Calculated properties

With GGA-PBEsol, we obtain for Ta2O5 (space group Cmmm) (+2% biaxial strain in the (100) plane) a longest distance from Ta to its first shell of neighbours of 2.238 Å and a strain normal to the (100) plane of -1.374 %.
Calculations on TiTa$_2$IrCo$_8$ intermetallic (space group Cm) (+1% biaxial strain in the (001) plane) with GGA-PBE yield a longest distance from Ta to its first shell of neighbours of 2.655 Å and a strain normal to the (001) plane of -0.543 %.
With DFT-LDA, we obtain for tantalum niobium carbide (TaNb$_2$C$_3$) (space group Immm) (+1% biaxial strain in the (001) plane) a longest distance from Ta to its first shell of neighbours of 2.233 Å and a strain normal to the (001) plane of -0.635 %.
With GGA-PBEsol, we obtain for TiTaCo3Al3 (space group Pmm2) a longest distance from Ta to its first shell of neighbours of 2.785 Å.
With GGA-PBEsol, we obtain for TaNb$_3$AsP$_3$ (space group Cm) (+2% biaxial strain in the (001) plane) a longest distance from Ta to its first shell of neighbours of 2.613 Å and a strain normal to the (001) plane of -1.595 %.
Calculations on tantalum sulfide (Ta$_3$S$_4$) (space group C2/m) (+2% uniaxial strain along [100]) with GGA-PBE yield a longest distance from Ta to its first shell of neighbours of 2.838 Å and a mean transverse strain of -0.555 %.
With GGA-PBEsol, we obtain for hafnium tantalum titanium silicide (HfTa$_2$TiSi$_4$) (space group Pmmm) (at 5 GPa) a longest distance from Ta to its first shell of neighbours of 2.977 Å and a change in volume of -2.908 %.
With r²SCAN, we obtain for tantalum niobium oxide (TaNbO$_5$) (space group Pmm2) a longest distance from Ta to its first shell of neighbours of 2.198 Å.
With r²SCAN, we obtain for tantalum niobium carbide (Ta$_2$Nb$_3$C$_5$) (space group Immm) (+1.5% uniaxial strain along [100]) a longest distance from Ta to its first shell of neighbours of 2.248 Å and a mean transverse strain of -0.334 %.
Calculations on TaNbAsP (space group Pc) (+0.8% biaxial strain in the (010) plane) with GGA-PBE yield a longest distance from Ta to its first shell of neighbours of 2.630 Å and a strain normal to the (010) plane of -0.326 %.
With GGA-PBEsol, we obtain for TaW$_2$ intermetallic (space group Fmmm) (-2% uniaxial strain along [100]) a longest distance from Ta to its first shell of neighbours of 2.775 Å and a mean transverse strain of 0.627 %.
With r²SCAN, we obtain for barium tantalum oxide (Ba$_2$Ta$_2$O$_7$) (space group Imma) (+1.5% biaxial strain in the (010) plane) a longest distance from Ta to its first shell of neighbours of 2.053 Å and a strain normal to the (010) plane of -1.355 %.
Calculations on Ta$_2$Nb$_4$AsP$_5$ (space group Cm) (+1% uniaxial strain along [010]) with r²SCAN yield a longest distance from Ta to its first shell of neighbours of 2.608 Å and a mean transverse strain of -0.340 %.
Calculations on TiTaAl$_4$ intermetallic (space group Amm2) (-2% biaxial strain in the (010) plane) with GGA-PBE yield a longest distance from Ta to its first shell of neighbours of 3.024 Å and a strain normal to the (010) plane of 1.451 %.
Calculations on Ta3As5 (space group Pmmm) (at 12 GPa) with r²SCAN yield a longest distance from Ta to its first shell of neighbours of 2.785 Å and a change in volume of -6.687 %.
With DFT-LDA, we obtain for TiTaSi4 (space group P21/m) (+1% biaxial strain in the (001) plane) a longest distance from Ta to its first shell of neighbours of 2.825 Å and a strain normal to the (001) plane of -0.708 %.
With GGA-PBE, we obtain for Ta3Nb3C2N4 (space group Pm) (-1.5% biaxial strain in the (010) plane) a longest distance from Ta to its first shell of neighbours of 2.183 Å and a strain normal to the (010) plane of 0.680 %.
With GGA-PBE, we obtain for Ta3CN2 (space group Amm2) a longest distance from Ta to its first shell of neighbours of 2.195 Å.
With PBE+D3(BJ), we obtain for tantalum tungsten sulfide (TaW$_3$S$_8$) (space group Cm) (+1% biaxial strain in the (100) plane) a longest distance from Ta to its first shell of neighbours of 2.476 Å and a strain normal to the (100) plane of -0.387 %.
With GGA-PBEsol, we obtain for tantalum chromium vanadium nitride (TaCr$_3$VN$_5$) (space group Cm) (+1.2% uniaxial strain along [010]) a longest distance from Ta to its first shell of neighbours of 2.136 Å and a mean transverse strain of -0.233 %.
Calculations on cobalt tantalate (space group C2/m) (-1.6% biaxial strain in the (001) plane) with GGA-PBEsol yield a longest distance from Ta to its first shell of neighbours of 2.320 Å and a strain normal to the (001) plane of 1.557 %.
With GGA-PBE, we obtain for TaSiCSn (space group Pmm2) (-1% uniaxial strain along [001]) a longest distance from Ta to its first shell of neighbours of 3.119 Å.
Calculations on tantalum vanadium sulfide (Ta$_3$VS$_{10}$) (space group Pmm2) with GGA-PBE yield a longest distance from Ta to its first shell of neighbours of 2.672 Å.
With GGA-PBE, we obtain for D0a TaNi$_3$ (+1% uniaxial strain along [001]) a longest distance from Ta to its first shell of neighbours of 2.661 Å and a mean transverse strain of -0.305 %.
With r²SCAN, we obtain for TaNb$_3$As$_2$P$_2$ (space group Cm) (+1% biaxial strain in the (001) plane) a longest distance from Ta to its first shell of neighbours of 2.615 Å and a strain normal to the (001) plane of -0.834 %.
Calculations on Ta$_3$VN$_4$O$_4$ (space group Cm) (+1.5% uniaxial strain along [010]) with r²SCAN yield a longest distance from Ta to its first shell of neighbours of 2.278 Å and a mean transverse strain of -0.419 %.
With DFT-LDA, we obtain for TaNbMo2Ni12 (space group Pmm2) (-1.5% biaxial strain in the (001) plane) a longest distance from Ta to its first shell of neighbours of 2.580 Å and a strain normal to the (001) plane of 1.365 %.
With GGA-PBE, we obtain for hafnium tantalum silicide (HfTaSi) (space group Amm2) (-3% uniaxial strain along [010]) a longest distance from Ta to its first shell of neighbours of 2.987 Å and a mean transverse strain of 1.153 %.
With rev-vdW-DF2, we obtain for tantalum niobium tungsten selenide (TaNbW$_2$Se$_8$) (space group Pmm2) (+0.8% biaxial strain in the (010) plane) a longest distance from Ta to its first shell of neighbours of 2.599 Å and a strain normal to the (010) plane of -0.318 %.
Calculations on TaCuAl intermetallic (space group Amm2) (at 6 GPa) with r²SCAN yield a longest distance from Ta to its first shell of neighbours of 3.058 Å and a change in volume of -3.025 %.
Calculations on Ta2W2CN (space group P2/m) (-1.5% uniaxial strain along [100]) with r²SCAN yield a longest distance from Ta to its first shell of neighbours of 2.150 Å and a mean transverse strain of 0.588 %.
With GGA-PBE, we obtain for ScTaMo2 (space group P2/m) (+2% biaxial strain in the (001) plane) a longest distance from Ta to its first shell of neighbours of 3.318 Å and a strain normal to the (001) plane of -2.122 %.